Simulation summary

rhombohedral silver indium sulfide (#160) by HSE06 -> theoretical E_gap 0.0 eV; vs expt.: AgInS2 (phase not stated): band gap 1.9 eV
orthorhombic Cr5Sn (#65) by TPSS -> theoretical E_gap 0.0 eV